Computed values

Na2Mo3Se4 in #2 | r²SCANh | net moment 0.0 μB/atom
Ce15Cu2O32 in #139 | r²SCAN+U (remark: the magnetic order is undecided) | net moment 0.0 μB/atom
LaAlTeO6 in #163 | r²SCAN+rVV10 | net moment 0.0 μB/atom
K2La2Zr3O10 in #14 | r²SCAN | net moment 0.0 μB/atom
Sc2WC2Br in P63/mmc | r²SCAN | net moment 0.0 μB/atom
Ge11Si5O32 in P-4 | r²SCAN | net moment 0.0 μB/atom
Ag8InAl6MoF32 in P-1 | r²SCANh (remark: the magnetic order is undecided) | net moment 0.1 μB/atom
WGe2 in #139 | r²SCAN | net moment 0.0 μB/atom
Nb15O37 in #5 | r²SCAN | net moment 0.0 μB/atom
Li3Tc2O8F in #62 | r²SCAN+rVV10 | net moment 0.0 μB/atom
In4Hf3O12 in #2 | HSE06 | net moment 0.0 μB/atom
SrAu2S2 in I41/amd | r²SCAN+rVV10 | net moment 0.0 μB/atom
γ-CuBr in F-43m | r²SCAN+rVV10 | net moment 0.0 μB/atom
HfPd2Zn in #225 | r²SCAN | net moment 0.0 μB/atom
Ti2CO in #227 | r²SCAN | net moment 0.0 μB/atom
PaFe2Ga in Fm-3m | r²SCAN | net moment 1.0 μB/atom
Al5SnAs3Te in #8 | r²SCAN | net moment 0.0 μB/atom
LaWO4Cl in P21/c | r²SCAN | net moment 0.0 μB/atom
Ru2ZnSi in #225 | r²SCAN | net moment 0.0 μB/atom
FeIrAl2 in #225 | r²SCAN | net moment 0.0 μB/atom
Zn4PS2Br in #121 | HSE06 | net moment 0.0 μB/atom
Zr2N2Te in #15 | r²SCAN+rVV10 | net moment 0.0 μB/atom
Cu3Si in #139 | r²SCAN | net moment 0.0 μB/atom
CsCl-type RbBr in Pm-3m | r²SCAN+rVV10 | net moment 0.0 μB/atom